Calculated properties

SnS2, sheet, +2% uniaxial strain along a shortest lattice vector; PBEsol0; electron affinity: 4.83 eV
Hf2Pt2Se3S5, 2D slab, +1.5% biaxial strain in its plane; AM05; electron affinity: 4.68 eV